DFT results

compound & space group & method & remark & mixing enthalpy with respect to I-42m CuCd$_2$GaTe$_4$ and I-42m CuCd$_2$GaS$_4$ [meV atom⁻¹] \\
\hline
CuCd$_2$GaTe$_2$S$_2$ & No. 5 & PBEsol+D3 & doubtful: it includes the strain energy of another functional's geometry & 19.88 \\